First-principles data

r²SCAN gives the (0001) rhombohedral ZnRhF6 surface in #148 (3 F termination above Rh, from the bulk band edges) a CBM depth below vacuum of 8.8 eV.